First-principles data

According to rev-vdW-DF2, CH3CNCH2 adsorbed on Al/Ir-terminated IrAl(110) has a net Bader charge of the adsorbate of -0.78 e, a ΔΦ (after minus before adsorption) at one adsorbate per 1.02 nm² of -0.56 eV and a largest harmonic frequency of the adsorbed species of 3027 cm-1.